{"formula": "interstitial oxygen close to the interface of m-HfO₂(001) with amorphous SiO₂", "case": "0.1 Å from interface 1 on the monoclinic HfO₂ side, bound to 1 O in charge state +2 and 2 Si in charge state -2", "xc": "TASK", "remark": "one site in one model; a metastable level in HSE06; includes a wider rearrangement of the stack; the defect moves or rebonds away from this site; not converged with the cell's size; its depth differs with its charge; the same calculation in HSE06 missed its lab check", "transition level above valence band of monoclinic HfO2 (+2/+1) [eV]": 2.83, "transition level above valence band of monoclinic HfO2 (+1/0) [eV]": 1.12, "transition level above valence band of monoclinic HfO2 (0/-1) [eV]": 0.39}